{"formula": "α-Al2O3", "sg": "R-3c", "case": "vacancy of O next to interstitial H, charge +1", "xc": "DFT (r2SCAN)", "remark": "such values missed their lab check, which had only other elements; the H fills the vacancy", "initial-state Al 2p core-level shift (CLS) in binding energy vs. pristine bulk, mean over 2 atoms 1.9 Å from the defect centre [eV]": 0.65, "initial-state Al 2p core-level shift (CLS) in binding energy vs. pristine bulk, mean over 2 atoms 2.1 Å from the defect centre [eV]": 0.62}
{"formula": "wurtzite AlN", "sg": "P63mc", "case": "N on Al's site, charge 0", "xc": "DFT (r2SCAN)", "remark": "such values missed their lab check, which had only other elements", "initial-state Al 2p core-level shift (CLS) in binding energy vs. pristine bulk, mean over 2 atoms 4.0 Å from the defect centre [eV]": -0.69}